| Crystal | Space group | Method | Result |
|---|---|---|---|
| NaLiTeCl6 | P-31c, No. 163 | r2SCAN+rVV10 | mean Bader basin volume V_Bader of Na 9.4 Å^3; mean Bader basin volume V_Bader of Li 3.6 Å^3; mean Bader basin volume V_Bader of Te 17.1 Å^3; mean Bader basin volume V_Bader of Cl 31.6 Å^3 |
| Ba2InMoO6 | R-3m | r2SCAN+U | mean Bader basin volume V_Bader of Ba 23.3 Å^3; mean Bader basin volume V_Bader of In 11.1 Å^3; mean Bader basin volume V_Bader of Mo 9.0 Å^3; mean Bader basin volume V_Bader of O 13.7 Å^3 |
| CuHfF6 | C2/m, No. 12 | r2SCAN+U | mean Bader basin volume V_Bader of Cu 8.7 Å^3; mean Bader basin volume V_Bader of Hf 9.8 Å^3; mean Bader basin volume V_Bader of F 15.9 Å^3 |
| XeF2 | I4/mmm | r2SCAN+rVV10 | mean Bader basin volume V_Bader of Xe 30.2 Å^3; mean Bader basin volume V_Bader of F 15.1 Å^3 |
| VFe4Pd5 | P4/mmm, No. 123 | DFT (r2SCAN) | mean Bader basin volume V_Bader of V 10.5 Å^3; mean Bader basin volume V_Bader of Fe 11.2 Å^3; mean Bader basin volume V_Bader of Pd 16.4 Å^3 |
| NbMo2 | I4/mmm, No. 139 | DFT (r2SCAN) | mean Bader basin volume V_Bader of Nb 14.9 Å^3; mean Bader basin volume V_Bader of Mo 17.1 Å^3 |
| Cs2InTiI6 | C2/m, No. 12 | r2SCAN+U+rVV10 | mean Bader basin volume V_Bader of Cs 43.0 Å^3; mean Bader basin volume V_Bader of In 27.7 Å^3; mean Bader basin volume V_Bader of Ti 11.8 Å^3; mean Bader basin volume V_Bader of I 51.6 Å^3 |
| La3NpP2N8 | P-3m1, No. 164 | DFT (r2SCAN) | mean Bader basin volume V_Bader of La 19.2 Å^3; mean Bader basin volume V_Bader of Np 14.6 Å^3; mean Bader basin volume V_Bader of P 3.5 Å^3; mean Bader basin volume V_Bader of N 14.5 Å^3 |
| Ti3Ga2N | P4132, No. 213 | DFT (r2SCAN) | mean Bader basin volume V_Bader of Ti 10.6 Å^3; mean Bader basin volume V_Bader of Ga 18.2 Å^3; mean Bader basin volume V_Bader of N 11.7 Å^3 |
| LiYb2Cl5 | C2/c, No. 15 | DFT (r2SCAN) | mean Bader basin volume V_Bader of Li 3.6 Å^3; mean Bader basin volume V_Bader of Yb 16.2 Å^3; mean Bader basin volume V_Bader of Cl 27.6 Å^3 |
| beta-Ta | P42/mnm, No. 136 | DFT (r2SCAN) | mean Bader basin volume V_Bader of Ta 18.4 Å^3 |
| Sr3Zn3Ga8 | C2/m, No. 12 | DFT (r2SCAN) | mean Bader basin volume V_Bader of Sr 18.5 Å^3; mean Bader basin volume V_Bader of Zn 19.5 Å^3; mean Bader basin volume V_Bader of Ga 21.9 Å^3 |
| HfGeSe6 | C2/m, No. 12 | r2SCAN+rVV10 | mean Bader basin volume V_Bader of Hf 12.6 Å^3; mean Bader basin volume V_Bader of Ge 17.9 Å^3; mean Bader basin volume V_Bader of Se 27.9 Å^3 |
| Rb2Rh(NO3)5·H2O | P-1, No. 2 | DFT (r2SCAN) | mean Bader basin volume V_Bader of Rb 26.3 Å^3; mean Bader basin volume V_Bader of Rh 11.9 Å^3; mean Bader basin volume V_Bader of N 5.7 Å^3; mean Bader basin volume V_Bader of H 1.7 Å^3; mean Bader basin volume V_Bader of O 15.1 Å^3 |
| CrO3 | Pnma, No. 62 | r2SCAN+rVV10 | mean Bader basin volume V_Bader of Cr 7.2 Å^3; mean Bader basin volume V_Bader of O 15.7 Å^3 |
| La3Mg2Ag | Cmmm, No. 65 | DFT (r2SCAN) | mean Bader basin volume V_Bader of La 30.2 Å^3; mean Bader basin volume V_Bader of Mg 28.1 Å^3; mean Bader basin volume V_Bader of Ag 33.9 Å^3 |